Compound	Symmetry	Theory	Enthalpy of formation [eV per atom]
Ta2PtSn3	P-3m1, #164	r2SCAN meta-GGA	-0.2